DFT results

r2SCAN gives CaAg4P2 (No. 136) an a-axis length of 7.922 Å, a c lattice constant of 4.164 Å, a theoretical density of 6.781 g cm⁻³, a mean nearest-neighbour distance of 2.628 Å and an average bond length from Ag to its 9 closest atoms of 2.825 Å.